Calculated properties

DFT-r2SCAN run on CdZn6S7 (space group R3m) finished: formation enthalpy = -0.94 eV atom⁻¹
DFT-r2SCAN run on InAl4PAs4 (space group Imm2) finished: formation enthalpy = -0.59 eV atom⁻¹
BEEF-vdW run on AgFe2GaTe4 (space group P1) (remark: not the ground state; doubtful: it includes the strain energy of another functional's geometry) finished: formation enthalpy = 0.04 eV atom⁻¹
WC run on Cs2Ba2STe2 (space group C2/m) (remark: doubtful: it includes the strain energy of another functional's geometry) finished: formation enthalpy = -1.56 eV atom⁻¹
DFT-r2SCAN run on ScPt5Sb (space group P4/mmm) finished: formation enthalpy = -0.82 eV atom⁻¹
DFT-r2SCAN run on Sn3Pb4Si3 (space group Imm2) finished: formation enthalpy = 0.26 eV atom⁻¹
DFT (LDA) run on Bi2TeSeS (space group C2/m) (remark: doubtful: it includes the strain energy of another functional's geometry) finished: formation enthalpy = -0.34 eV atom⁻¹
DFT-r2SCAN run on TiHg (space group P4/nmm) finished: formation enthalpy = -0.03 eV atom⁻¹
OFR2 run on TiPt2Se3Te3 (space group P3m1) (remark: doubtful: it includes the strain energy of another functional's geometry) finished: formation enthalpy = -0.54 eV atom⁻¹
DFT-r2SCAN run on Mg2RhAu3Zn10 (space group Cm) finished: formation enthalpy = -0.22 eV atom⁻¹
DFT-r2SCAN run on Mg4AuCu2Al (space group C2/m) (remark: doubtful: it includes the strain energy of another functional's geometry) finished: formation enthalpy = -0.19 eV atom⁻¹
r2SCAN+D3(BJ) run on Mo2ZrVSe8 (space group Pmm2) finished: formation enthalpy = -0.84 eV atom⁻¹
AM05 run on Zn5Se4Te (space group R3m) (remark: doubtful: it includes the strain energy of another functional's geometry) finished: formation enthalpy = -0.51 eV atom⁻¹
PET-OMAD-S (machine-learned potential) run on Sb2Te3 (antimony tritelluride) (space group Fmm2) (remark: doubtful: it includes the strain energy of another functional's geometry) finished: formation enthalpy = -0.10 eV atom⁻¹ [experiment: Sb2Te3 (rhombohedral, R-3m): formation enthalpy -56.5 kJ/mol, or -0.117 eV/atom (298 K)]
PET-MAD-S 1.6 (machine-learned potential) run on Zr3Pd4Sb4 (space group I-42m) finished: formation enthalpy = -0.79 eV atom⁻¹
vdW-DF-cx run on PbGe9 (space group I-4m2) (remark: doubtful: it includes the strain energy of another functional's geometry) finished: formation enthalpy = 0.10 eV atom⁻¹
DFT (LDA) run on MgZn4S4Se (space group Imm2) (remark: doubtful: it includes the strain energy of another functional's geometry) finished: formation enthalpy = -0.96 eV atom⁻¹
vdW-DF2 run on Sr2Au2Bi (space group Cmmm) (remark: doubtful: it includes the strain energy of another functional's geometry) finished: formation enthalpy = -0.87 eV atom⁻¹
OFR2 run on CeRu2P2 (space group I4/mmm) finished: formation enthalpy = -1.02 eV atom⁻¹
PET-OMAD-S+D3(BJ) (machine-learned potential) run on BeCd6Se7 (space group R3) finished: formation enthalpy = -0.51 eV atom⁻¹
SevenNet-l3i5+D3(BJ) (machine-learned potential) run on CdGaSbS (space group R3m) finished: formation enthalpy = -0.38 eV atom⁻¹
PET-MAD-S 1.6 (machine-learned potential) run on Cs2NaLaF6 (space group I4/m) finished: formation enthalpy = -3.57 eV atom⁻¹
DFT-r2SCAN run on PbCd2S3 (space group C2/c) finished: formation enthalpy = -0.68 eV atom⁻¹
DFT (LDA) run on BaLi2GeSSe3 (space group P1) (remark: doubtful: it includes the strain energy of another functional's geometry) finished: formation enthalpy = -1.28 eV atom⁻¹
DFT-PBEsol run on Ni5Cu3 (space group R-3m) finished: formation enthalpy = 0.02 eV atom⁻¹
DFT-PBEsol run on PbZn4Se5 (space group I4/mmm) finished: formation enthalpy = -0.35 eV atom⁻¹
TPSS run on Ca2Ir4CdSi3 (space group P-4m2) (remark: doubtful: it includes the strain energy of another functional's geometry) finished: formation enthalpy = -0.63 eV atom⁻¹
r2SCAN+rVV10 run on NbNiSi3 (space group Cmmm) finished: formation enthalpy = -0.29 eV atom⁻¹
SevenNet-l3i5 (machine-learned potential) run on Fe4GaGe3 (space group R3) finished: formation enthalpy = -0.14 eV atom⁻¹
DFT-r2SCAN run on BeZn3Te3S (space group R3m) finished: formation enthalpy = -0.60 eV atom⁻¹
DFT-r2SCAN run on YPd2Zn3 (space group P6/mmm) finished: formation enthalpy = -0.67 eV atom⁻¹
PET-OMat-S (machine-learned potential) run on FeNiPt2 (space group P-1) finished: formation enthalpy = -0.18 eV atom⁻¹